Simulation summary

Task: estimate the r2SCAN+rVV10 result for HgGa2Se2 [P-6m2].
Answer: volume 26.3 Å³/atom